Q: What does r2SCAN+rVV10 give for TaNbS4 (Pm)?
A: The exfoliation energy is 22.0 meV/Å², the exfoliation energy is 71 meV/atom and the layer ionisation energy is 6.25 eV.

Q: What does r2SCAN+rVV10 give for Ni3PdTe8 (C2/m)?
A: The exfoliation energy is 30.6 meV/Å², the exfoliation energy is 128 meV/atom, the exfoliation energy from a better stacking is 35.6 meV/Å², the layer states at Fermi level is 0.50 per eV per atom and the layer work function is 4.57 eV.

Q: What does r2SCAN+rVV10 give for KAg2IrBr8 (P-1, no. 2)?
A: The exfoliation energy is 16.2 meV/Å², the exfoliation energy is 78 meV/atom, the layer work function is 6.55 eV, the layer thickness between outermost nuclei is 3.42 Å and the layer spacing in the crystal is 5.78 Å.

Q: What does r2SCAN+rVV10 give for Pb5Bi2Se2S6 (P-3m1)?
A: The exfoliation energy is 18.6 meV/Å², the exfoliation energy is 19 meV/atom, the layer ionisation energy is 5.71 eV and the layer electron affinity is 4.97 eV.

Task: estimate the r2SCAN+rVV10 result for Ge5As2Te8 (P-3m1).
Answer: exfoliation energy 21.7 meV/Å², exfoliation energy 22 meV/atom and layer ionisation energy 4.40 eV

Q: What does r2SCAN+rVV10 give for PbIn2Br2Cl2 (C2/m)?
A: The exfoliation energy is 15.8 meV/Å², the exfoliation energy is 81 meV/atom and the exfoliation energy without relaxing the layer is 19.2 meV/Å².

Q: What does r2SCAN+rVV10 give for C8H7CdFO6 (P-1, no. 2)?
A: The exfoliation energy is 20.3 meV/Å², the exfoliation energy is 19 meV/atom, the layer ionisation energy is 5.89 eV and the layer electron affinity is 1.91 eV.

Task: estimate the r2SCAN+rVV10 result for GeOSe (C2, no. 5).
Answer: exfoliation energy 15.2 meV/Å², exfoliation energy 63 meV/atom, layer ionisation energy 6.26 eV, layer electron affinity 3.44 eV and layer thickness between outermost nuclei 3.62 Å

Task: estimate the r2SCAN+rVV10 result for Ca2NiGe (R3m, no. 160).
Answer: exfoliation energy 48.4 meV/Å², exfoliation energy 174 meV/atom, layer states at Fermi level 0.49 per eV per atom, layer work function 2.85 eV and layer thickness between outermost nuclei 3.51 Å

Q: What does r2SCAN+rVV10 give for La2NI2Cl (C2/m, no. 12)?
A: The exfoliation energy is 16.4 meV/Å², the exfoliation energy is 61 meV/atom and the layer ionisation energy is 6.17 eV.

Task: estimate the r2SCAN+rVV10 result for HfSbSe4 (C2/m).
Answer: exfoliation energy 17.6 meV/Å², exfoliation energy 75 meV/atom, layer states at Fermi level 0.35 per eV per atom, layer work function 5.74 eV and layer thickness between outermost nuclei 3.17 Å

Task: estimate the r2SCAN+rVV10 result for PdInBi (Cmcm, no. 63).
Answer: exfoliation energy 38.7 meV/Å², exfoliation energy 95 meV/atom, layer states at Fermi level 0.42 per eV per atom, layer work function 4.14 eV and layer thickness between outermost nuclei 6.93 Å